formula & space group & case & theory & remark & surface energy σ [J/m^2] \\
\hline
Ta$_6$Co$_{16}$Si$_7$ & Fm$\bar{3}$m, no. 225 & (100) slab & r2SCAN & - & 2.98 \\
ZrTa$_3$C$_4$ & R$\bar{3}$m, no. 166 & (01$\bar{1}$8) slab & r2SCAN & - & 1.73 \\
LaMg$_2$Ni$_9$ & R$\bar{3}$m, no. 166 & (01$\bar{1}$2) slab & r2SCAN & - & 1.82 \\
CaAu$_2$Cd$_5$ & Immm, no. 71 & (103) slab & r2SCAN & - & 0.61 \\
HfTi5N4 & C2/m & (11-2) surface & r2SCAN & - & 1.74 \\
Hf2MoIn & Fm-3m & (210) surface & r2SCAN & - & 2.02 \\
YPtCu & Cmcm & (001) surface & r2SCAN & - & 1.33 \\
Rb$_2$VO$_3$ & Cmcm, no. 63 & (111) slab & r2SCAN & - & 0.36 \\
ScPdGa & Pnma, no. 62 & (201) slab & r2SCAN & - & 1.42 \\
NiAs-type MnSe & P63/mmc & (11-24) surface & r2SCAN & - & 0.56 \\
Hf$_2$AlB$_6$ & P6/mmm, no. 191 & (0001) slab & r2SCAN & - & 1.43 \\
GeIrO$_4$ & Cmmm, no. 65 & (310) slab & r2SCAN & - & 1.61 \\
Rb$_6$Au$_2$Se & R$\bar{3}$m, no. 166 & (01$\bar{1}$5) slab & r²SCAN+rVV10 & - & 0.18 \\
B11 TiAu & P4/nmm & (001) surface & r2SCAN & - & 1.58 \\
Pr$_2$Mo$_4$O$_{15}$ & P$\bar{1}$, no. 2 & (001) slab & r2SCAN & - & 0.61 \\
Pd2SeI2 & I41/amd & (114) surface & r²SCAN+rVV10 & perhaps lowered by a distortion & 0.49 \\